| formula | system | method | remark | minimum Ta-Si internuclear distance [angstrom] | minimum Ta-Ti internuclear distance [angstrom] | Bader-analysis charge state of the tantalum solute (negative = electrons gained) [e] | Δδn (normal expansion, relative to clean GB) [angstrom] |
|---|---|---|---|---|---|---|---|
| Ta occupying Ti sites at the (131) twin plane in C54 TiSi2 | 1.37 at./nm² of solute, a < b < c | r2SCAN | the solute's site lies off the boundary plane | 2.58 | 3.15 | 0.90 | 0.02 |